{"formula": "α-cristobalite SiO2(101) with 4.9 single silanols per nm²", "case": "surface O atom (bonded to H and Si, and to Ga of the adsorbate; donating an H bond to O; 0.2 Å below the adsorbate-free surface's top heavy atom) beside intact adsorbed GaMe3, coverage 0.61 per nm²", "xc": "r²SCAN ΔSCF on r²SCAN+rVV10 geometries", "remark": "its lab check passed, but had no case like this", "binding energy Eb of the oxygen 1s level with respect to the vacuum level of the surface without adsorbates (calibrated to one measured line) [eV]": 538.78, "ΔBE(O 1s) vs. the substrate peak [eV]": 0.81, "O 1s CLS in the initial-state approximation, relative to the substrate peak [eV]": 0.66, "final-state term of ΔEB(O 1s) relative to the substrate peak [eV]": 0.15}
{"formula": "clean (110) surface of NiAl", "case": "O atom (in CO; bonded to C) of reacted Ni(CO)4 (split into C3NiO3 (on Al and Ni) and CO (on Ni)), coverage = 1.08/nm2", "xc": "r²SCAN ΔSCF on r²SCAN+rVV10 geometries", "remark": "its lab check passed, but had no case like this; other products may be lower", "binding energy Eb of the oxygen 1s level with respect to the Fermi energy after calibration to one experimental line [eV]": 532.38}
{"formula": "clean α-Al₂O₃(0001) surface", "case": "surface O atom (bonded to 5 Al; 2.1 Å below the adsorbate-free surface's top heavy atom; one of 3 alike) beside the adsorbed product of the step SiMe3Cl → SiMe3* + Cl*, coverage = 0.73/nm2", "xc": "r²SCAN ΔSCF on r²SCAN+rVV10 geometries", "remark": "its lab check passed, but had no case like this; the product may have lower forms", "binding energy Eb of the oxygen 1s level with respect to the vacuum level of the surface without adsorbates (calibrated to one measured line) [eV]": 535.86, "ΔBE(O 1s) vs. the substrate peak [eV]": 0.52, "O 1s CLS in the initial-state approximation, relative to the substrate peak [eV]": 0.58, "final-state term of ΔEB(O 1s) relative to the substrate peak [eV]": -0.06}
{"formula": "silicon (100) surface in the 2×1 reconstruction with one hydrogen atom bonded to each dimer atom", "case": "O atom (in CH3O2; bonded to C, and to Si of the surface) of reacted HCOOH (turned into CH3O2 (with H from the slab, on Si)), coverage = 0.85/nm2", "xc": "HSE06 ΔSCF on r²SCAN+rVV10 geometries", "remark": "other products may be lower", "binding energy Eb of the oxygen 1s level with respect to the vacuum level of the surface without adsorbates (calibrated to one measured line) [eV]": 536.43}